Computed values

Formula & Symmetry & Case & Theory & Result \\
\hline
Y8Si5C & I-4 & -1.2% biaxial strain in the (001) plane & r²SCAN+SOC & mean density of states in a window of roughly ±0.4 eV centred on E$_{F}$ 0.336 states/eV per atom; energy difference ΔE with respect to the unstrained lattice 3.952 meV per atom; average in-plane stress (tensile positive) -2.329 GPa \\
VSiGe & P3$_{2}$12, trigonal & - & r²SCAN-L & mean density of states in a window of roughly ±0.4 eV centred on E$_{F}$ 0.487 states/eV per atom; mixing energy relative to VGe$_{2}$ and VSi$_{2}$ in the P6222 structure 37.94 meV per atom \\
Sc$_{2}$MnFeAu$_{8}$ & I4/mmm, tetragonal & - & LDA (VWN) & mean density of states in a window of roughly ±0.4 eV centred on E$_{F}$ 0.562 states/eV per atom; spin polarization ratio near the Fermi energy -32.09 %; max. atomic spin moment m$_{s}$ 3.924 Bohr magnetons \\
BaHfRhP2 & F222 & - & PBEsol & mean density of states in a window of roughly ±0.4 eV centred on E$_{F}$ 0.410 states/eV per atom; highest phonon frequency at q = 0 for the cell used in the calculation 350.4 cm⁻¹ \\
Sc$_{2}$SeO & R$\bar{3}$m, rhombohedral & - & r²SCAN+D3(BJ) & mean density of states in a window of roughly ±0.4 eV centred on E$_{F}$ 0.288 states/eV per atom \\
NbW5 & P-1 & - & r²SCAN+D3(BJ)+SOC & mean density of states in a window of roughly ±0.4 eV centred on E$_{F}$ 0.365 states/eV per atom \\
LaNi$_{3}$Cu$_{2}$ & P6/mmm, hexagonal & - & LDA & mean density of states in a window of roughly ±0.4 eV centred on E$_{F}$ 0.662 states/eV per atom \\
GeSi5C5Sn & P3m1 & - & PBEsol & mean density of states in a window of roughly ±0.4 eV centred on E$_{F}$ 0.127 states/eV per atom \\
SnPbGe$_{2}$ & P3m1, trigonal & - & mTASK & mean density of states in a window of roughly ±0.4 eV centred on E$_{F}$ 0.061 states/eV per atom \\
tetragonal CuRh$_{2}$RuTi$_{8}$ & I4/mmm & - & r²SCAN & mean density of states in a window of roughly ±0.4 eV centred on E$_{F}$ 0.654 states/eV per atom \\
Nb$_{2}$Mo$_{3}$ & Fmmm, orthorhombic & - & LDA & mean density of states in a window of roughly ±0.4 eV centred on E$_{F}$ 0.567 states/eV per atom \\
NbPd$_{3}$ & Fmmm, orthorhombic & - & r²SCAN & mean density of states in a window of roughly ±0.4 eV centred on E$_{F}$ 0.476 states/eV per atom \\
Zr$_{2}$HfNbSe$_{8}$ & C2/m, monoclinic & (100) in-plane biaxial strain of +2%, no out-of-plane cell relaxation & LDA & mean density of states in a window of roughly ±0.4 eV centred on E$_{F}$ 0.387 states/eV per atom \\
Mg3Y6Cu2Ni & Cmmm & - & HSE06 & mean density of states in a window of roughly ±0.4 eV centred on E$_{F}$ 0.561 states/eV per atom \\
Zr$_{4}$SiGe & I422, tetragonal & - & r²SCAN & mean density of states in a window of roughly ±0.4 eV centred on E$_{F}$ 0.493 states/eV per atom; highest phonon frequency at q = 0 for the cell used in the calculation 321.3 cm⁻¹; mixing energy relative to Zr$_{2}$Si and Zr$_{2}$Ge in the I4/mcm structure 3.097 meV per atom \\
W$_{2}$Ti$_{4}$C$_{5}$Si & P3m1, trigonal & - & PBEsol & mean density of states in a window of roughly ±0.4 eV centred on E$_{F}$ 0.528 states/eV per atom \\